| crystal | system | method | remark | diffuse scattering fraction 1 - p (0 for specular scattering) | dρ/d(1/t) per surface in the thick-film limit [μΩ cm nm] | diffuse scattering cross-section per defect, σ_diff [Å²] | surface-defect resistivity increase times thickness, referred to the clean surface, per 1 nm⁻² of defects [μΩ cm nm] |
|---|---|---|---|---|---|---|---|
| tungsten (100) surface (bcc) with one chemisorbed or physisorbed nitrogen atom per cell | in-plane cell area 161 Å² | r2SCAN + Boltzmann transport | this method missed its lab check; the bare face reconstructs in this cell | 0.646 | 12.57 | 35.2 | 6.84 |